Computed values

At the DFT-r2SCAN level, Mn2Fe5 [R-3m] (+1.5% uniaxial strain along [0001]) (remark: doubtful) shows a density of states within about 0.2 eV of the Fermi level of 1.704 states/eV per atom.
According to DFT-PBE, C1 Si1 Ta1 W1 [#160] has a density of states within about 0.2 eV of the Fermi level of 0.726 states/eV per atom and a mean Fermi velocity of 4.157 10⁵ m/s.
At the rev-vdW-DF2 level, I2 P2 Si1 Ti1 [#6] shows a density of states within about 0.2 eV of the Fermi level of 0.310 states/eV per atom.
At the optB88-vdW level, KSb2 [Fd-3m] (on the lattice of KBi2) (remark: doubtful) shows a density of states within about 0.2 eV of the Fermi level of 0.822 states/eV per atom.
At the PBE+D3(BJ) level, Mo1 Nb1 S3 Se1 [#156] (ε_[1-100] = -1%, uniaxial) shows a density of states within about 0.2 eV of the Fermi level of 0.449 states/eV per atom, an energy relative to the unstrained cell of 1.129 meV/atom and a uniaxial stress, positive in tension of -1.790 GPa.
At the DFT-r2SCAN level, Al6 Co1 Pt1 [#187] shows a density of states within about 0.2 eV of the Fermi level of 0.330 states/eV per atom.
According to DFT-PBEsol, PtMgO2 [R-3m] (remark: doubtful) has a density of states within about 0.2 eV of the Fermi level of 0.771 states/eV per atom and a mean Fermi velocity of 2.521 10⁵ m/s.
According to DFT (LDA), Fe1 Ti1 [#221] ((001) in-plane biaxial strain of +1.2%) has a density of states within about 0.2 eV of the Fermi level of 0.336 states/eV per atom and a mean Fermi velocity of 4.314 10⁵ m/s.
At the DFT-PBE level, Ca1 Cu1 O2 [#123] shows a density of states within about 0.2 eV of the Fermi level of 0.181 states/eV per atom, a mean Fermi velocity of 6.585 10⁵ m/s, a Drude plasma energy (mean over directions) of 4.227 eV, a Drude plasma energy (in the basal plane) of 5.161 eV, a Drude plasma energy (along c) of 0.565 eV and a resistivity times mean free path, ρλ (mean over directions) of 18.87 10⁻¹⁶ Ω m².
According to DFT-PBEsol, ThGeSe [I4/mmm] (-1.2% uniaxial strain along [100]) has a density of states within about 0.2 eV of the Fermi level of 0.192 states/eV per atom, an energy relative to the unstrained cell of 1.312 meV/atom and a uniaxial stress, positive in tension of -1.525 GPa.
According to DFT-PBEsol, Ag1 Al3 Sn1 [#8] has a density of states within about 0.2 eV of the Fermi level of 0.395 states/eV per atom.
According to LAK, InTe [Fm-3m] (at 1 GPa) has a density of states within about 0.2 eV of the Fermi level of 0.498 states/eV per atom.
According to DFT-PBE, NbMoN2 [P-3m1] (+2% biaxial strain in the (10-10) plane, other dimensions held) has a density of states within about 0.2 eV of the Fermi level of 0.408 states/eV per atom and a mean Fermi velocity of 5.810 10⁵ m/s.
According to DFT-PBEsol, Ni4 Pt2 Si3 [#38] (ε = +1% along [010], all other strain components zero) has a density of states within about 0.2 eV of the Fermi level of 0.251 states/eV per atom.
At the DFT-r2SCAN level, LiFeNb2O6 [Pmm2] (at 8 GPa) shows a density of states within about 0.2 eV of the Fermi level of 0.200 states/eV per atom, a spin polarisation near the Fermi level of -70.87 % and a largest spin moment on one atom of 3.382 μB.
According to DFT-r2SCAN, As (arsenic) [#64] has a density of states within about 0.2 eV of the Fermi level of 0.056 states/eV per atom.
At the DFT-r2SCAN level, B1 In1 Sb2 [#156] shows a density of states within about 0.2 eV of the Fermi level of 0.198 states/eV per atom and a mean Fermi velocity of 4.423 10⁵ m/s.
At the DFT (LDA) level, Au2 Pd1 Sn1 [#156] (at 8 GPa) shows a density of states within about 0.2 eV of the Fermi level of 0.321 states/eV per atom.
At the DFT-PBEsol level, Pb1 S3 Sr1 [#160] shows a density of states within about 0.2 eV of the Fermi level of 0.268 states/eV per atom.
According to DFT-PBE, ordered Ta0.25Nb0.75P [#6] has a density of states within about 0.2 eV of the Fermi level of 0.701 states/eV per atom.
At the DFT-PBE level, Ga3 Pt2 [#164] shows a density of states within about 0.2 eV of the Fermi level of 0.232 states/eV per atom, a Drude plasma energy (mean over directions) of 4.945 eV, a Drude plasma energy (in the basal plane) of 5.401 eV, a Drude plasma energy (along c) of 3.873 eV, a resistivity times mean free path, ρλ (mean over directions) of 18.10 10⁻¹⁶ Ω m² and a resistivity times mean free path, ρλ (in the basal plane) of 15.51 10⁻¹⁶ Ω m².
At the DFT-PBEsol level, Hf1 Nb1 Si4 Ti2 [#47] ((001) in-plane biaxial strain of -2%) shows a density of states within about 0.2 eV of the Fermi level of 0.497 states/eV per atom, an energy relative to the unstrained cell of 6.588 meV/atom and a mean in-plane stress, positive in tension of -3.588 GPa.
According to DFT-PBEsol, CaZn2 [P6/mmm] (at 3 GPa) has a density of states within about 0.2 eV of the Fermi level of 0.654 states/eV per atom and a mean Fermi velocity of 5.892 10⁵ m/s.
According to DFT-PBE, Mo2CoS4 [C2/m] (-2.25% biaxial strain in the (010) plane, other dimensions held) has a density of states within about 0.2 eV of the Fermi level of 0.526 states/eV per atom, an energy relative to the unstrained cell of 15.99 meV/atom and a mean in-plane stress, positive in tension of -7.557 GPa.
At the LAK level, Co1 Ni1 Si4 [#123] ((001) in-plane biaxial strain of +1.5%) shows a density of states within about 0.2 eV of the Fermi level of 0.170 states/eV per atom.
According to DFT-r2SCAN, Mo1 S5 Zr1 [#6] (remark: doubtful: the cell's symmetry or starting geometry may have kept it from a lower structure) has a density of states within about 0.2 eV of the Fermi level of 0.315 states/eV per atom.
According to DFT-r2SCAN, Al1 Li2 Ti1 [#225] has a density of states within about 0.2 eV of the Fermi level of 0.548 states/eV per atom, a mean Fermi velocity of 3.536 10⁵ m/s, a shear modulus (Hill average) of 50.00 GPa, a Young's modulus (Hill average) of 118.2 GPa, an elastic constant C11 of 95.68 GPa and an elastic constant C12 of 45.13 GPa.
According to DFT-r2SCAN, Ag1 Cu1 Ni1 Sn1 [#160] (at 5 GPa) has a density of states within about 0.2 eV of the Fermi level of 0.384 states/eV per atom.
At the WC level, Nb1 Ru2 Ti1 [#123] ((001) in-plane biaxial strain of -1%) shows a density of states within about 0.2 eV of the Fermi level of 0.891 states/eV per atom and a mean Fermi velocity of 3.534 10⁵ m/s.
According to DFT-PBEsol, TlBiS2 (thallium bismuth disulfide) [#166] (at the lattice parameters of TlInS2) has a density of states within about 0.2 eV of the Fermi level of 0.054 states/eV per atom.
At the DFT-PBE level, Co3Ni3Cd2C2 [P4mm] shows a density of states within about 0.2 eV of the Fermi level of 0.778 states/eV per atom, a spin polarisation near the Fermi level of 12.05 % and a largest spin moment on one atom of 0.380 μB.
According to WC, orthorhombic NiGe [Pnma] (-1% biaxial strain in the (010) plane) has a density of states within about 0.2 eV of the Fermi level of 0.317 states/eV per atom.